{"formula": "bare TiN(100)", "case": "reaction [C6H6N]* + ZrCl4 → Cl* + [C6H6N]ZrCl3 at a full inhibitor layer of aniline (bound by aniline → C6H6N* + ½ H2; 4.5 per nm²), 1.78 nm² cell, gas at 10 Pa", "xc": "transition-state theory on optB88-vdW//r²SCAN+rVV10", "remark": "not checked against measurements; from a constrained structure, not a true saddle; in the adsorbed product the ligand only bridges to the surface; the constraint may raise the top; with estimated vibrations", "log10(k_−1/s⁻¹) for the reverse step at 250 °C": 7.4}
{"formula": "bare Cu(111) surface", "case": "reaction [C4H9S]* + Cu(hfac)2 → hfac* + [C4H9S]Cu(hfac)* (Cu(hfac)2 = bis(hexafluoroacetylacetonato)copper) at a full inhibitor layer of butanethiol (bound by BuSH → C4H9S* + ½ H2; 6.1 per nm²), at a gas pressure of 10 Pa, in a 1.48 nm² simulation cell", "xc": "transition-state theory on r²SCAN+rVV10", "remark": "not checked against measurements; a higher saddle may lie on the way; a product has no bond to the surface, and might desorb; a surface atom is drawn up, over an unknown barrier; an inhibitor lifts off the surface, over an unknown barrier; from a constrained structure, not a true saddle; includes a rearrangement of the surface; the top may be a constrained point on the way into the layer; with estimated vibrations", "log10(k_−1/s⁻¹) for the reverse step at 250 °C": 1.8}